With r²SCAN, we obtain for TaMo2CN2 [Cm] a mean distance d_avg of the 6 nearest atoms from the Mo site of 2.199 Å.